First-principles data

We ran RPBE//rev-vdW-DF2 on the reaction of adsorbed H2 with adsorbed F to give adsorbed HF and adsorbed H on Ru(0001) pre-covered with 11.8 F atoms per nm² (periodic surface cell of 1.02 square nanometres) (remark: it binds differently on the clean surface) and found that its change in transition-state energy from the clean surface, with both energies relative to the gas is 1.96 eV.
When the reaction N2H4* → 2 NH2* on Mo(321) precovered with 1.2 PhEt per nm² (1.67 nm² cell, PhEt: ethylbenzene) is calculated with r2SCAN+rVV10//rev-vdW-DF2 (remark: the same calculation in rev-vdW-DF2 missed its lab check on clean surfaces' barriers; the clean surface's cell may differ in width), the change in transition-state energy from the clean surface, with both energies relative to the gas is 0.20 eV.
We ran rev-vdW-DF2 on the elementary step H2O2* → OOH* + H* on EtCp-covered Rh(111) (1.9 EtCp nm⁻²) (periodic surface cell of 1.57 square nanometres) (remark: this method missed its lab check on clean surfaces' barriers; a reactant or product has no intact minimum; the clean surface's cell may differ in width; the clean surface's value is doubtful) and found that its change in transition-state energy from the clean surface, with both energies relative to the gas is 0.04 eV.